{"compound": "ScMgPd₄Sn₂", "space_group": "R-3m, rhombohedral", "method": "r2SCAN", "electrons per atom (filled shells, Sn 5p)": 3.1, "band centre from the Fermi level (filled shells, Sn 5p) [eV]": -3.56}
{"compound": "TiCoPtGa", "space_group": "F-43m, cubic", "method": "r2SCAN", "electrons per atom (filled shells, Ga 4s)": 1.2, "band centre from the Fermi level (filled shells, Ga 4s) [eV]": -7.95, "electrons per atom (filled shells, Ga 4p)": 2.7, "band centre from the Fermi level (filled shells, Ga 4p) [eV]": -4.12}
{"compound": "Ag₆ZnGa₈", "space_group": "R-3, rhombohedral", "method": "r2SCAN", "electrons per atom (filled shells, Ag 4d)": 9.8, "band centre from the Fermi level (filled shells, Ag 4d) [eV]": -5.25, "electrons per atom (filled shells, Zn 3d)": 10, "band centre from the Fermi level (filled shells, Zn 3d) [eV]": -7.66, "electrons per atom (filled shells, Ga 4s)": 1.2, "band centre from the Fermi level (filled shells, Ga 4s) [eV]": -6.38}
{"compound": "C₄H₁₂Cl₃CuN₂", "space_group": "C2/c, monoclinic", "method": "r²SCAN+rVV10", "electrons per atom (filled shells, N 2p)": 3.0, "band centre from the valence band top (filled shells, N 2p) [eV]": -8.97, "electrons per atom (filled shells, H 1s)": 0.5, "band centre from the valence band top (filled shells, H 1s) [eV]": -7.26, "electrons per atom (filled shells, Cu 3d)": 9.8, "band centre from the valence band top (filled shells, Cu 3d) [eV]": -0.75}
{"compound": "AgSbSO₂F₆", "space_group": "P2₁/c, monoclinic", "method": "r2SCAN", "electrons per atom (filled shells, Ag 4d)": 9.9, "band centre from the valence band top (filled shells, Ag 4d) [eV]": -0.33, "electrons per atom (filled shells, Sb 5s)": 0.6, "band centre from the valence band top (filled shells, Sb 5s) [eV]": -9.30, "electrons per atom (filled shells, Sb 5p)": 0.8, "band centre from the valence band top (filled shells, Sb 5p) [eV]": -6.17}
{"compound": "Ba₃Pd₈Bi", "space_group": "R3m, rhombohedral", "method": "r2SCAN", "electrons per atom (filled shells, Bi 6p)": 3.3, "band centre from the Fermi level (filled shells, Bi 6p) [eV]": -3.11}
{"compound": "PuPoO₄", "space_group": "I4₁/amd, tetragonal", "method": "r²SCAN+U", "electrons per atom (filled shells, O 2p)": 4.8, "band centre from the valence band top (filled shells, O 2p) [eV]": -3.00}
{"compound": "Mn2WAl", "space_group": "P4/mmm", "method": "r2SCAN", "electrons per atom (filled shells, Mn 3d)": 5.8, "band centre from the Fermi level (filled shells, Mn 3d) [eV]": -2.35, "electrons per atom (filled shells, W 5d)": 5.1, "band centre from the Fermi level (filled shells, W 5d) [eV]": -2.74, "electrons per atom (filled shells, Al 3p)": 2.6, "band centre from the Fermi level (filled shells, Al 3p) [eV]": -3.58}
{"compound": "LuNi4As2", "space_group": "P42/mnm", "method": "r2SCAN", "electrons per atom (filled shells, Lu 5d)": 2.5, "electrons per atom (filled shells, Lu 4f)": 14, "band centre from the Fermi level (filled shells, Lu 4f) [eV]": -5.13, "electrons per atom (filled shells, Ni 3d)": 8.9, "band centre from the Fermi level (filled shells, Ni 3d) [eV]": -2.03, "electrons per atom (filled shells, As 4s)": 1.5}
{"compound": "Sr2InRuO6", "space_group": "C2/m", "method": "r2SCAN", "electrons per atom (filled shells, O 2p)": 5.0, "band centre from the valence band top (filled shells, O 2p) [eV]": -2.60}
{"compound": "InSnF3", "space_group": "Cmcm", "method": "r²SCAN+rVV10", "electrons per atom (filled shells, In 5s)": 1.7, "band centre from the valence band top (filled shells, In 5s) [eV]": -1.47, "electrons per atom (filled shells, In 5p)": 0.6, "band centre from the valence band top (filled shells, In 5p) [eV]": -3.83, "electrons per atom (filled shells, Sn 5s)": 1.5, "band centre from the valence band top (filled shells, Sn 5s) [eV]": -4.43}
{"compound": "LaNbSi3", "space_group": "P63/mmc", "method": "r2SCAN", "electrons per atom (filled shells, La 5d)": 2.2, "band centre from the Fermi level (filled shells, La 5d) [eV]": -3.32, "electrons per atom (filled shells, La 4f)": 0.2, "band centre from the Fermi level (filled shells, La 4f) [eV]": -1.58, "electrons per atom (filled shells, Nb 4d)": 4.4, "band centre from the Fermi level (filled shells, Nb 4d) [eV]": -2.38}
{"compound": "Y₆In₂BO", "space_group": "Fm-3m, cubic", "method": "r2SCAN", "electrons per atom (filled shells, Y 4d)": 1.9, "band centre from the Fermi level (filled shells, Y 4d) [eV]": -1.97, "electrons per atom (filled shells, In 5s)": 1.2, "band centre from the Fermi level (filled shells, In 5s) [eV]": -5.61, "electrons per atom (filled shells, In 5p)": 2.6, "band centre from the Fermi level (filled shells, In 5p) [eV]": -1.60}
{"compound": "InBF₄ (indium(I) tetrafluoroborate)", "space_group": "Pmn2₁, orthorhombic", "method": "r2SCAN", "electrons per atom (filled shells, In 5s)": 1.9, "band centre from the valence band top (filled shells, In 5s) [eV]": -0.62, "electrons per atom (filled shells, In 5p)": 0.4, "band centre from the valence band top (filled shells, In 5p) [eV]": -4.25, "electrons per atom (filled shells, B 2p)": 0.8, "band centre from the valence band top (filled shells, B 2p) [eV]": -6.77}
{"compound": "Ag₆AuZn₂", "space_group": "C2/m, monoclinic", "method": "r2SCAN", "electrons per atom (filled shells, Ag 4d)": 9.9, "band centre from the Fermi level (filled shells, Ag 4d) [eV]": -4.92, "electrons per atom (filled shells, Au 5d)": 9.8, "band centre from the Fermi level (filled shells, Au 5d) [eV]": -4.84, "electrons per atom (filled shells, Zn 3d)": 10, "band centre from the Fermi level (filled shells, Zn 3d) [eV]": -7.76}
{"compound": "Au₃Cd₅", "space_group": "I4/mcm, tetragonal", "method": "r2SCAN", "electrons per atom (filled shells, Au 5d)": 9.8, "band centre from the Fermi level (filled shells, Au 5d) [eV]": -4.91, "electrons per atom (filled shells, Cd 4d)": 10, "band centre from the Fermi level (filled shells, Cd 4d) [eV]": -9.43}
{"compound": "C9H12CuN2O7", "space_group": "P-1", "method": "r²SCAN+rVV10", "electrons per atom (filled shells, N 2p)": 3.8, "band centre from the valence band top (filled shells, N 2p) [eV]": -5.51, "electrons per atom (filled shells, H 1s)": 0.5, "band centre from the valence band top (filled shells, H 1s) [eV]": -6.55, "electrons per atom (filled shells, Cu 3d)": 9.2, "band centre from the valence band top (filled shells, Cu 3d) [eV]": -1.86}
{"compound": "Au₄ZnIn₂Sn₃", "space_group": "P3m1, trigonal", "method": "r2SCAN", "electrons per atom (filled shells, Au 5d)": 9.6, "band centre from the Fermi level (filled shells, Au 5d) [eV]": -5.30, "electrons per atom (filled shells, Zn 3d)": 10, "band centre from the Fermi level (filled shells, Zn 3d) [eV]": -7.47, "electrons per atom (filled shells, In 5s)": 1.4, "band centre from the Fermi level (filled shells, In 5s) [eV]": -5.66}
{"compound": "Sc₅NiTe₂", "space_group": "Pbam, orthorhombic", "method": "r2SCAN", "electrons per atom (filled shells, Te 5p)": 4.6, "band centre from the Fermi level (filled shells, Te 5p) [eV]": -4.87}
{"compound": "Sc₆NbIn₅", "space_group": "Cmmm, orthorhombic", "method": "r2SCAN", "electrons per atom (filled shells, In 5p)": 2.5, "band centre from the Fermi level (filled shells, In 5p) [eV]": -2.25}
{"compound": "Sc₃RuIr₂Ge₃", "space_group": "Amm2, orthorhombic", "method": "r2SCAN", "electrons per atom (filled shells, Ge 4s)": 1.4, "band centre from the Fermi level (filled shells, Ge 4s) [eV]": -9.48, "electrons per atom (filled shells, Ge 4p)": 3.1, "band centre from the Fermi level (filled shells, Ge 4p) [eV]": -3.47}
{"compound": "RbGeVSe₃", "space_group": "P2₁/m, monoclinic", "method": "r²SCAN+rVV10", "electrons per atom (filled shells, Rb 4p)": 6.0, "band centre from the valence band top (filled shells, Rb 4p) [eV]": -12.05, "electrons per atom (filled shells, Ge 4s)": 1.6, "band centre from the valence band top (filled shells, Ge 4s) [eV]": -7.99, "electrons per atom (filled shells, Ge 4p)": 2.3, "electrons per atom (filled shells, V 3d)": 3.7}
{"compound": "Ta₂NiB₃", "space_group": "Fmmm, orthorhombic", "method": "r2SCAN", "electrons per atom (filled shells, Ta 5d)": 3.9, "band centre from the Fermi level (filled shells, Ta 5d) [eV]": -3.48, "electrons per atom (filled shells, Ni 3d)": 8.7, "band centre from the Fermi level (filled shells, Ni 3d) [eV]": -3.07, "electrons per atom (filled shells, B 2p)": 2.6, "band centre from the Fermi level (filled shells, B 2p) [eV]": -4.76}
{"compound": "BaSr2(AsO4)2", "space_group": "R-3m", "method": "r2SCAN", "electrons per atom (filled shells, O 2p)": 5.1, "band centre from the valence band top (filled shells, O 2p) [eV]": -1.69}